DFT-HSE06 gives a substitutional Ga impurity at the Pb site (11-fold site) in Pb₅Ba₃ (space group #63) (substitution level 1/20) a substitution energy of 0.24 eV.
DFT-r2SCAN predicts that a substitutional Sn impurity at the Zr site in ZnZr₂N (space group #166) (substitution level 1/14) has a substitution energy of 1.79 eV.
DFT-HSE06 gives a substitutional Al impurity at the Sn site in SnZr₃N (space group #63) (substitution level 1/6) a substitution energy of 0.12 eV.
SCAN+rVV10 predicts that a substitutional Ta impurity at the Nb site in Al₄Nb₂La (space group #139) (substitution level 1/8) (remark: doubtful: it includes the strain energy of another functional's geometry) has a substitution energy of 0.24 eV.
HSE06+D3(BJ) gives a substitutional Sb impurity at the Te site (site 3 of 3) in ordered HfS₁.₂₅Te₀.₇₅ (space group #6) (substitution level 1/6) a substitution energy of 1.82 eV.
DFT-HSE06 predicts that a substitutional Si impurity at the As site (next to 2 As and 8 V) in V₅As₃ (space group #15) (substitution level 1/12) has a substitution energy of -1.14 eV.
DFT (LDA) predicts that Pb substituting for Ga in CuGaSn2O6 (space group R3) (1 in 4) (remark: doubtful: it includes the strain energy of another functional's geometry) has a substitution energy of 2.62 eV.
MS-PBEl predicts that a substitutional Al impurity at the Ga site in GaCo₂Zr₅ (space group #140) (substitution level 1/4) has a substitution energy of 0.59 eV.
DFT-HSE06 gives a substitutional Y impurity at the Zr site in polar orthorhombic zirconium(IV) oxide (substitution level 1/8) (remark: doubtful: it includes the strain energy of another functional's geometry) a substitution energy of 2.64 eV.
MACE-MPA-0 (machine-learned potential) gives a substitutional Si impurity at the Ge site in CuGdGe (space group #194) (substitution level 1/8) a substitution energy of 0.06 eV.
DFT-r2SCAN predicts that a substitutional As impurity at the Se site in PdFr₂Se₂ (space group #71) (substitution level 1/14) has a substitution energy of 1.51 eV.
MS0 gives a substitutional Sb impurity at the Cu site in ilmenite-type VCuO₃ (space group #148) (substitution level 1/8) (remark: doubtful: it includes the strain energy of another functional's geometry) a substitution energy of 0.07 eV.
rVV10 gives Nb substituting for Pt (site 1 of 2) in VPt3S8 (space group P-3m1) (1 in 9) a substitution energy of -0.82 eV.
DFT-r2SCAN predicts that a substitutional As impurity at the Si site (site 5 of 8) in GeSi₈C (space group #44) (substitution level 1/40) has a substitution energy of 0.32 eV.
DFT-r2SCAN predicts that a substitutional Cs impurity at the Rb site (site 2 of 2) in SnThRb₂S₄ (space group #10) (substitution level 1/8) has a substitution energy of 0.04 eV.
DFT-HSE06 gives a substitutional Pt impurity at the In site in tetragonal AISe (substitution level 1/8) (remark: doubtful: it includes the strain energy of another functional's geometry) a substitution energy of 3.17 eV.
DFT-PBEsol gives a substitutional Cl impurity at the O site in AlLuB₂O₆ (space group #148) (substitution level 1/24) a substitution energy of 6.58 eV.
DFT-HSE06 gives Si substituting for As in InAl2As2Sb (space group I-4m2) (1 in 10) (remark: doubtful: it includes the strain energy of another functional's geometry) a substitution energy of 2.16 eV.
MACE-MPA-0 (machine-learned potential) predicts that a substitutional Zr impurity at the Fe site in iron disilicide (FeSi₂) (space group #123) (substitution level 1/8) has a substitution energy of 2.32 eV.
r²SCAN+SOC gives a substitutional In impurity at the Ru site in WC-type ruthenium monoboride (substitution level 1/18) (remark: doubtful) a substitution energy of 4.02 eV.
MACE-MPA-0 (machine-learned potential) gives a substitutional Si impurity at the Nb site in cubic NbBaO₃ (substitution level 1/7) a substitution energy of 1.47 eV.
PET-OMat-S (machine-learned potential) gives a substitutional Li impurity at the Cu site (site 5 of 5) in Cu₇Ag (space group #10) (substitution level 1/28) a substitution energy of -0.38 eV.
SevenNet-0 (machine-learned potential) predicts that a substitutional Si impurity at the O site (site 1 of 3) in gamma-trititanium pentaoxide (space group #15) (substitution level 1/20) has a substitution energy of 7.85 eV.
DFT-HSE06 gives a substitutional K impurity at the Rb site (4-fold site) in PdRb₂O₂ (space group #36) (substitution level 1/12) a substitution energy of -0.22 eV.